Q: What does DFT-PBEsol give for FeCrAs (space group P4/nmm) (remark: doubtful)?
A: The lowest zone-center optical phonon frequency (negative if imaginary) is 151.0 cm⁻¹.